Computed values

formula	space group	system	functional	result	measured
La3O4(0001) surface	No. 166	-	r2SCAN	γ_surf 0.6 J/m²	-
Hf3C2S	No. 194	face: (0 0 1), rich: S	r2SCAN	γ_(001) (most stable termination, S-rich limit) 0.78 J/m²; work function of the energetically preferred (001) termination in the sulfur-rich limit 6.57 eV	-
WKTe2	No. 2	-	r2SCAN+rVV10	shear modulus μ 30 GPa; E 75 GPa	-
IrSrO4	No. 62	-	r2SCAN	incompressibility 75 GPa	-
Nb2O5	No. 107	-	r2SCAN	calculated energy band gap 2.0 eV	Nb2O5 (amorphous): band gap = 3.4 eV
HgCd3Ta4O14	Pmna	(110) surface	r2SCAN	γ_surf 1.4 J/m²	-
ZnIr2Zr	No. 123	-	HSEsol	calculated energy band gap 0.0 eV	-
Al5Si4C4N5	P3m1	-	r2SCAN+rVV10	E 380 GPa	-